[DFT (r2SCAN)] TiGeSi [Cmcm, orthorhombic]: bulk modulus = 125 GPa